According to PBEsol, BaHf₂As₂ (space group I4/mmm) has a lowest ω_opt(Γ) (< 0 if imaginary) of 72.21 cm^-1, a phonon contribution to the basal-plane electrical resistivity at 300 K of 35.68 μΩ·cm, a phonon-limited electrical resistivity ρc at 300 K of 64.16 μΩ·cm, a λe-ph of 0.616 and a mean free path le of conduction electrons at 300 K of 3.722 nm.
According to rVV10, WSCl4 (space group P-1) (at 1 GPa) has a lowest ω_opt(Γ) (< 0 if imaginary) of 51.19 cm^-1.
According to PET-OMat-S (machine-learned potential), BaAgSiGe₂ (space group I4mm) has a lowest ω_opt(Γ) (< 0 if imaginary) of 89.97 cm^-1.
At the HSE06 level, BaZnH₂O₂At₂ (space group Cm) shows a lowest ω_opt(Γ) (< 0 if imaginary) of -145.1 cm^-1.
At the LDA level, NiAs-type niobium monosulfide shows a lowest ω_opt(Γ) (< 0 if imaginary) of 158.6 cm^-1.
At the PBEsol level, Cu₂CoSiS₄ (space group Pc) (remark: not the ground state) shows a lowest ω_opt(Γ) (< 0 if imaginary) of 68.62 cm^-1.
According to HSE06, TiRu3 (space group P63/mmc) (on the lattice of MoRu3) has a lowest ω_opt(Γ) (< 0 if imaginary) of -25.99 cm^-1.
At the PBEsol+D3(BJ) level, Ga2AlP2As (space group P3m1) shows a lowest ω_opt(Γ) (< 0 if imaginary) of 63.93 cm^-1.
According to PBEsol, Ag₂CoSiO₄ (space group I4̄2m) has a lowest ω_opt(Γ) (< 0 if imaginary) of 23.42 cm^-1.
According to r²SCAN+D3(BJ), InGa₃Te₂Se₂ (space group R3m) (-0.5% biaxial strain in the (0001) plane) has a lowest ω_opt(Γ) (< 0 if imaginary) of 17.83 cm^-1.
At the MACE-MPA-0 (machine-learned potential) level, Ti3NbAl4 (space group Pm) shows a lowest ω_opt(Γ) (< 0 if imaginary) of 131.6 cm^-1.
At the MACE-MPA-0 (machine-learned potential) level, NbCoSi (space group P4/nmm) shows a lowest ω_opt(Γ) (< 0 if imaginary) of 117.5 cm^-1.